Simulation summary

rev-vdW-DF2 run on aluminum cluster containing 6 atoms on alpha-cristobalite SiO₂(101), single silanol density 4.9 per nm², without surface reaction (remark: the same calculation in r2SCAN+rVV10 missed its lab check; may include a change of the surface itself; rests on an intact structure that is metastable against reacting with the surface; the flat form isn't level) finished: energy of the heaped or upright form less the flat-lying form = -0.66 eV